First-principles data

Compound  Case  Theory  Remark  Share of the assigned vibration in the band [%]
α-cristobalite SiO₂(101) surface with 4.9 single silanol groups per nm²  band of the bend of OH bonded to Hf and Si (one mode per cell) at the reacting site after the step Hf-O-H* + SiH3(NiPr2) → Hf-O-SiH3* + HNiPr2 (earlier: HfCl4 binds at O-H and loses Cl as HCl, then H2O replaces the grafted group's Cl with OH, releasing HCl (three times)), cell area 1.6 nm²  r2SCAN+rVV10  the product may have lower forms  48
amorphous InGaZnO4 with 6.9 OH per nm²  band of the bend of OH bonded to Ga and In (mixed with the bend of OH bonded to two Zn; the 3rd highest in wavenumber of 3 such; one mode per cell) at the reacting site after the step O-H* + AlMe3 → O-AlMe2* + CH4, 1.2 nm² cell  r2SCAN+rVV10  one small patch, and a learned potential made the glass; the product may have lower forms  50